With r2SCAN+rVV10, we obtain for Al_6/O-TiN(111) (full O layer on the next N sites) (minimum-energy piled-up or vertical arrangement) (remark: an idealized termination) a min. d(Al–Al), intracluster of 2.60 Å, a minimum distance to surface O atoms of 1.84 Å, a net atomic charge summed over the cluster, Bader method of 6.42 e, a sum of the Hirshfeld spin moments of the cluster atoms of 0.7 μ_B and an E_adh (vs. isolated cluster at its as-adsorbed geometry, positive if bound) of 11.27 eV.

With DFT (PBEsol), we obtain for the clean Ta-terminated θ-TaN(0001) surface with an adsorbed Al_2 cluster (lowest-energy flat-lying configuration) a min. d(Al–Al), intracluster of 2.71 Å, a minimum distance to surface Ta atoms of 2.68 Å, a net atomic charge summed over the cluster, Bader method of 0.13 e, a sum of the Hirshfeld spin moments of the cluster atoms of 0.0 μ_B and an E_adh (vs. isolated cluster at its as-adsorbed geometry, positive if bound) of 6.74 eV.

With r2SCAN+rVV10, we obtain for Al_4 on Ru(0001)-(2×2)-O (0.25 ML, hcp sites) (minimum-energy piled-up or vertical arrangement) (remark: the slab's magnetism may be an artefact) a min. d(Al–Al), intracluster of 2.53 Å, a minimum distance to surface O atoms of 1.80 Å, a net atomic charge summed over the cluster, Bader method of 3.77 e, a sum of the Hirshfeld spin moments of the cluster atoms of 0.0 μ_B and an E_adh (vs. isolated cluster at its as-adsorbed geometry, positive if bound) of 9.89 eV.